Q: What does r²SCAN give for a Ga dangling bond (backed by two As and one O) with added H near the interface of Al2O3 on cation-terminated In0.5Ga0.5As(001) (distance into In<sub>0.5</sub>Ga<sub>0.5</sub>As from interface 1: 0.4 Å (upper cation-terminated (001) face of In<sub>0.5</sub>Ga<sub>0.5</sub>As, Al<sub>2</sub>O<sub>3</sub> overlayer)) (remark: one site in one model; this method missed its lab check)?
A: The Ga-H bond length, charge state 0 is 1.552 Å, the harmonic Ga-H stretch wavenumber, charge state 0 is 1949 cm^-1, the anharmonic ν(Ga-H), q = 0 is 1884 cm^-1, the harmonic Ga-D stretching-mode wavenumber in the 0 charge state is 1389 cm^-1 and the anharmonic stretch wavenumber of the Ga-D bond, charge 0 is 1355 cm^-1.